1. cubic GaSb (gallium(III) antimonide) (space group F4̄3m, no. 216), under equibiaxial tensile strain in the (110) plane, relaxed along the normal: r2SCAN in-plane normal stress in the [001] direction at the highest stress (tensile positive, compressive negative) 8.92 GPa, normal stress along the in-plane direction transverse to [001] at the highest stress (tensile positive, compressive negative) 9.32 GPa, minimum Ga–Sb distance at maximum stress among atoms that are neighbors in the unstrained crystal 2.77 angstrom, d_max(Ga–Sb) at peak stress over pairs that are neighbors at zero strain 3.04 angstrom